Computed values

DD-PBE0 on HSE06 geometries run on corundum (aluminum oxide), hafnium–vacancy defect pair (Hf_Al–V_O), charge -1, spin 1, about C1 symmetry, nucleus: Al with 5 O at 1.83 to 2.07 Å, 2.65 Å from the atom with the most spin, mean of 2 alike (remark: the ground state is unsure) finished: ²⁷Al CQ = -9.08 MHz, atomic spin population (Voronoi partitioning) = 0.192 electrons
r2SCAN+rVV10 run on clean Mo(110) surface, band of the bend of CH bonded to two C and two Mo (mixed with the bend of CH bonded to two C and Mo; C-C stretch of CH bonded to two C and Mo; the 4th highest in wavenumber of 7 such; 2 modes per cell) at the reacting site after the step RuCp2 → Ru(C5H5)* + C5H5*, 1.1 nm² cell (remark: the product may have lower forms) finished: fraction of the band's vibrational character from the assigned motion = 50 %
RPBE on r2SCAN geometries run on titanium mononitride in Fm-3m, #225, Ir solute, rich limits set by the pure elements or spontaneous vacancies, ignoring other compounds (remark: not checked against measurements) finished: activation energy for interstitial diffusion at equilibrium under Ti-rich conditions, referenced to the most stable site = 5.84 eV, activation energy for interstitial diffusion at equilibrium under N-rich conditions, referenced to the most stable site = 7.04 eV
r2SCAN run on amorphous InGaZnO_x (In/Ga/Zn molar ratio 10/1/1), In atom (bonded to 6 O; 2.63 Å from the defect) at interstitial H (charge -1; as a hydroxyl; nearest metals Zn at 2.5 Å, In at 2.6 Å, In at 2.8 Å, In at 2.9 Å and In at 3.3 Å) (remark: such values missed their lab check, which had only other elements; a learned potential made the glass; it may ionize in a larger cell; metals trap two of the electrons, and in HSE06 such forms are almost never as stable as charge +1; the sign means little, as η is near 1) finished: nuclear quadrupole interaction constant C_Q(¹¹⁵In) = -325 MHz, EFG tensor asymmetry = 0.91
r2SCAN run on O vacancy near the interface of monoclinic-phase HfO2(001) on an amorphous SiO2 layer, 0.7 Å into the monoclinic HfO2 from interface 1 (remark: one site in one model; a metastable level in HSE06; the defect moves or rebonds away from this site; its rebonding leaves an atom further out short of a bond; the same calculation in HSE06 missed its lab check) finished: defect level (+1/0) measured from the valence band edge of monoclinic HfO2 = 3.58 eV
RPBE ΔSCF on r2SCAN+rVV10 geometries run on clean C54-TiSi2(001), P atom (bonded to 2 Si and 2 Ti of the surface) of reacted PCl3 (split into P (on Si and Ti) and 3 × Cl (on Ti)), coverage 0.64 per nm² (remark: its lab check passed, but had no case like this; the thin slab distorts; the surface is metastable, as it has a lower form; other products may be lower) finished: BE(P 2p3/2) relative to the Fermi edge with single-line experimental calibration = 128.49 eV
rev-vdW-DF2 run on bare rutile GeO2(110), ordered monolayer of the amine C4H11N (R-NH2 → RNH2*, R = butyl), 2.8 molecules per nm², 1 per cell (remark: not checked against measurements; sensitive to the slab's thickness) finished: SAM formation energy per molecule vs the unfunctionalized surface and gas-phase precursor (negative if exothermic) = -2.10 eV, reaction energy per unit area relative to the uncoated surface and gas-phase molecules (negative = favorable) = -5.9 eV/nm²
rev-vdW-DF2 run on SiH2I2 adsorbed on Co/Si-terminated CoSi(100) precovered with 2.6 acac per nm², 1.56 nm² cell, acac: acetylacetonate (remark: this method missed its lab check on clean surfaces; it may split as it lands) finished: E_ads (negative if bound) = -1.10 eV
HSE06 run on 4H-silicon carbide in P6_3mc, #186, osmium incorporated on the silicon sublattice (Os_Si), 4H polytype, charge -1, spin 1/2, on the hexagonal site of Si, about Cs symmetry, nucleus: Si with 4 C at 1.85 to 1.90 Å, 3.09 Å from the atom with the most spin, mean of 2 alike finished: atomic spin population (Voronoi partitioning) = 0.045 electrons, s-orbital spin population in the atom's PAW sphere = 0.002 electrons, l = 1 component of the spin population in the atom's PAW sphere = 0.002 electrons, Nd↑ − Nd↓ in the atom's PAW sphere = 0.010 electrons
r2SCAN run on Ti5Si3 in P63/mcm, In on Ti's site, the lowest of the inequivalent sites (remark: not checked against measurements) finished: dissolution energy of In with elemental bulk In and Ti as reference states = 1.90 eV
r2SCAN on r2SCAN+rVV10 geometries run on amorphous HfO2 with 6.7 OH per nm², C atom (in C4H10AlO; bonded to 3 H and C; one of 2 alike) of the adsorbed product of the step O-H* + AlMe2(OiPr) → O-AlMe(OiPr)* + CH4, coverage 0.84 per nm² (remark: one small patch, and a learned potential made the glass; the product may have lower forms) finished: Bader charge on C in the ground state = -0.03 e, final-state Bader charge of C, including the core-hole charge = -1.11 e, Bader electrons gained by the adsorbate upon core-hole creation (overestimates the charge transfer) = 0.10
r2SCAN on r2SCAN+rVV10 geometries run on bare Ta(110), surface Ta atom (bonded to 10 Ta, and to Cl and Hf of the adsorbate; 0.1 Å above the adsorbate-free surface's top heavy atom) beside the adsorbed product of the step HfCl4 → HfCl3* + Cl*, coverage 0.81 per nm² (remark: the product may have lower forms) finished: Bader charge on Ta in the ground state = 0.15 e, final-state Bader charge of Ta, including the core-hole charge = -0.62 e
HSE06 run on monoclinic zirconium dioxide in P2_1/c, #14, nickel incorporated on the zirconium sublattice (Ni_Zr), net spin 2 μB at charge 0 and 1 μB at charge -1 (remark: the same atoms are lower as another defect; such energies were too low in their lab check) finished: vertical emission energy for recombination of a conduction band electron with the defect in charge state 0 = 2.90 eV
PBEsol run on a-SiO2 terminated by OH at an areal density of 4.1 nm⁻², band of the skeletal bend at N bonded to two C and Hf (mixed with the skeletal bend at Hf bonded to two N and two O; one mode per cell) at the reacting site before the step O-H* + (O)2Hf(NEtMe)2* → (O)3Hf(NEtMe)* + HNEtMe (earlier: Hf(NEtMe)4 binds at O-H and loses NEtMe as HNEtMe, then the grafted group loses NEtMe as HNEtMe to another O-H), 1.5 nm² cell (remark: not checked against measurements; one small patch, and a learned potential made the glass; rough, from few k-points) finished: IIR per cell (in-plane, x + y) = 3.9 km/mol
LAK on r2SCAN geometries run on amorphous oxide of Ga and Zn in the atomic ratio 2:1, O atom (bonded to 2 Ga; to 3 Ga without the defect; 2.61 Å from the defect) at interstitial H (charge +1; as a hydroxyl; nearest metals Ga at 2.4 Å, Ga at 2.4 Å, Ga at 2.6 Å, Ga at 2.9 Å and Ga at 2.9 Å) (remark: such values missed their lab check; a learned potential made the glass; includes a lasting rearrangement of the glass) finished: C_Q(¹⁷O) = -6.56 MHz
r2SCAN run on As dangling bond (back-bonded to two Ga and one In) near the Al2O3/In0.5Ga0.5As(110) interface, 1.0 Å into the In0.5Ga0.5As from interface 1, the upper (110) face of In0.5Ga0.5As against Al2O3, total charge 0, reaction: among the atoms of As• + HF, a step that breaks As-H and forms As-H (remark: one path at one site in one model; not checked against measurements) finished: EFS − E(DB⁰) − E(HF, gas) = -1.79 eV
r2SCAN+rVV10 run on crystalline MnCl2 in R-3m, etch reaction MnCl2(s) + dmpe(g) → MnCl2(dmpe)(g) (dmpe = 1,2-bis(dimethylphosphino)ethane) finished: ΔE_rxn per atom removed (overall reaction) = 0.38 eV
transition-state theory on RPBE with r2SCAN+rVV10's prefactor run on one Mn adatom at the A step of Cu(111), the step with a square microfacet (remark: the same calculation in r2SCAN+rVV10 missed its lab check on barriers; the prefactor is assumed, and may be tenfold off) finished: per-path rate constant for interlayer exchange down the step at 25 °C = 9.4e+06 s⁻¹, per-path rate constant for interlayer exchange down the step at 100 °C = 1.1e+08 s⁻¹, per-path rate constant for interlayer exchange down the step at 250 °C = 1.7e+09 s⁻¹, per-path rate constant for interlayer exchange down the step at 400 °C = 7.7e+09 s⁻¹
r2SCAN run on germanium-I, sulfur–tin defect pair (S_Ge–Sn_Ge), at the measured lattice, charge +2, atom: Sn with 3 Ge at 2.59 Å and 1 S at 2.65 Å, part of the defect finished: ground-state Bader charge of Sn = 0.52 e
r2SCAN run on cubic Y2O3 in Ia-3, Al on Y's site next to N on O's site, charge 0, C1 symmetry, atom: the defect's N, with 1 Al, 3 Y and 3 O as neighbours finished: single-atom spring constant k_max along the stiffest direction with all other atoms clamped = 13.5 eV/Å², on-site force constant along the intermediate principal axis (all other atoms fixed) = 6.25 eV/Å², minimum principal value of the onsite force-constant tensor Φii (all other atoms clamped) = 5.91 eV/Å²
RPBE on r2SCAN geometries run on Ti2AlC in P6_3/mmc, #194, sodium incorporated on the aluminum sublattice (Na_Al) (remark: not checked against measurements; a structure wasn't relaxed in its final electronic state) finished: dissolution energy of Na with elemental bulk Na and Al as reference states = 2.77 eV
r2SCAN+rVV10//rev-vdW-DF2 run on reaction RhCl3* + B* → RhCl2* + BCl* on Rh(111) precovered with 23.8 B per nm², 1.01 nm² cell (remark: the same calculation in rev-vdW-DF2 missed its lab check on clean surfaces' barriers; the layer has a lower arrangement that the search missed; the barrier may be too high, as the path starts above the reactants' lowest state; the surface itself rearranges; the layer rearranges into a lower form than its reference; the slab's lower magnetic state isn't used; the clean surface's value is doubtful) finished: coverage-induced shift of the transition-state energy from its clean-surface value, both relative to the gas phase = -0.05 eV
r2SCAN ΔSCF on r2SCAN+rVV10 geometries run on bare Ni(111), C atom (in C2H6N; bonded to 3 H and N; one of 2 alike) of the adsorbed product of the step Ti(NMe2)4 → Ti(NMe2)3* + NMe2*, coverage 1.20 per nm² (remark: not checked against measurements; the product may have lower forms) finished: core-level C 1s binding-energy shift (relative to C bonded to 3 H and N in gaseous Ti(NMe2)4, a mean over 8 such atoms, after adding the adsorbate-free surface's work function) = -0.83 eV, initial-state part of the C 1s shift (relative to C bonded to 3 H and N in gaseous Ti(NMe2)4, a mean over 8 such atoms, after adding the adsorbate-free surface's work function) = 1.47 eV, final-state (screening) part of the C 1s shift (relative to C bonded to 3 H and N in gaseous Ti(NMe2)4, a mean over 8 such atoms, after adding the adsorbate-free surface's work function) = -2.30 eV
r2SCAN run on wurtzite gallium(III) nitride in P6_3mc, #186, arsenic–boron defect pair (As_N–B_Ga), charge +4, C1 symmetry, atom: the defect's B, with 2 N and 1 As as neighbours (remark: further local modes may be missing) finished: single-atom spring constant k_max along the stiffest direction with all other atoms clamped = 38.1 eV/Å², on-site force constant along the intermediate principal axis (all other atoms fixed) = 31.2 eV/Å², minimum principal value of the onsite force-constant tensor Φii (all other atoms clamped) = 12.0 eV/Å²